Simulation summary

SrMgTi₂O₆ (space group Fm3̄m, cubic) was studied in rigid-ion Morse (force field), where its bulk modulus equals 171 GPa.
Within MACE-MPA-0 (machine-learned potential), HfW₂NbSi₄ (space group Pm, monoclinic) is found to have a bulk modulus of 187 GPa.
Within PET-OMat-S (machine-learned potential), LaRhNiZn (space group R3m) is found to have a bulk modulus of 63 GPa.
Within PET-OMat-S (machine-learned potential), SrLiSi (space group P6₃/mmc, hexagonal) is found to have a bulk modulus of 30 GPa.
Cd₃BiI₃ (space group Pm, monoclinic) was studied in r2SCAN, where its bulk modulus equals 12 GPa.
Within PET-OMAD-S (machine-learned potential), Hf₂Sn₂SeS (space group P4mm, tetragonal) is found to have a bulk modulus of 113 GPa.
Within PBEsol, Zr₅Ga (space group Cmmm, orthorhombic) is found to have a bulk modulus of 104 GPa.
Within MACE-MPA-0+D3(BJ) (machine-learned potential), AlSbSe₃ (space group C2/m, monoclinic) is found to have a bulk modulus of 25 GPa.